r2SCAN run on Cu2GeTe4Zn (I-42m) finished: net spin moment = 0.0 μB/atom
r2SCAN run on Cu4Ru3Sc4Zn7 (P4/mmm) finished: net spin moment = 0.0 μB/atom
PBE run on GdY3O6 (P-1) finished: net spin moment = 0.0 μB/atom
r2SCAN+U+rVV10 run on WCl4 (P21/c) (remark: the magnetic order is undecided) finished: net spin moment = 0.0 μB/atom
r2SCAN run on In3Sc5 (R-3m) finished: net spin moment = 0.0 μB/atom
PBE run on Ba3O9Tm4 (R32) (remark: 4f moments left out) finished: net spin moment = 0.0 μB/atom
r2SCAN+U run on Mn5O8 (Imm2) (remark: the magnetic order is undecided) finished: net spin moment = 0.7 μB/atom
HSE06 run on CsFO6S2 (P1) finished: net spin moment = 0.0 μB/atom
r2SCAN run on CCuO5Sr2 (P-421m) finished: net spin moment = 0.0 μB/atom
r2SCAN+rVV10 run on Cs2F6LiSb (P4/nmm) finished: net spin moment = 0.0 μB/atom
r2SCAN+rVV10 run on Cs3NbS4 (Pnma) finished: net spin moment = 0.0 μB/atom
r2SCAN+U run on BiFeMnO6Sr (R3) finished: net spin moment = 0.8 μB/atom
PBE run on CsNb3Sb5 (P6/mmm) finished: net spin moment = 0.0 μB/atom
rev-vdW-DF2 run on BiBr2STl (P21/m) finished: net spin moment = 0.0 μB/atom
HSE06 run on CoLi2O3 (Fddd) finished: net spin moment = 0.1 μB/atom
r2SCAN run on C2Er5N2 (R-3m) (remark: 4f moments left out) finished: net spin moment = 0.0 μB/atom
r2SCAN+U run on CaCrLuO4 (Pc) finished: net spin moment = 0.0 μB/atom
r2SCAN+rVV10 run on 1T-iron(II) iodide finished: net spin moment = 0.0 μB/atom
r2SCAN run on Al5Tc2 (C2/m) (remark: the magnetic order is undecided) finished: net spin moment = 0.1 μB/atom
r2SCAN+rVV10 run on CsSnI3 (cesium tin iodide) (P63/mmc) finished: net spin moment = 0.0 μB/atom
r2SCAN+rVV10 run on Cs2F6HgMg (P4/mmm) finished: net spin moment = 0.0 μB/atom
r2SCAN+rVV10 run on Cd2K11Sb5 (P-1) finished: net spin moment = 0.0 μB/atom
r2SCAN run on Hf5CuAl2 (I4/mcm) finished: net spin moment = 0.3 μB/atom
r2SCAN run on CNV3 (Pnnm) finished: net spin moment = 0.0 μB/atom
LAK run on LiPSr (P63/mmc) finished: net spin moment = 0.0 μB/atom
HSE06 run on AgGaS2 (silver thiogallate) (Pmc21) finished: net spin moment = 0.0 μB/atom
r2SCAN run on FeH7Sc (R3m) finished: net spin moment = 0.0 μB/atom
PBE run on AgCsCu2Se2 (P-31m) finished: net spin moment = 0.0 μB/atom
r2SCANh run on HgO6Ra2W (R-3) finished: net spin moment = 0.0 μB/atom
r2SCAN+U run on Cu2CoO4 (R3m) finished: net spin moment = 0.6 μB/atom
optB86b-vdW run on NTe2Th (Cmcm) finished: net spin moment = 0.0 μB/atom
r2SCAN+rVV10 run on Ga3Mn5SnTi (R3m) finished: net spin moment = 1.6 μB/atom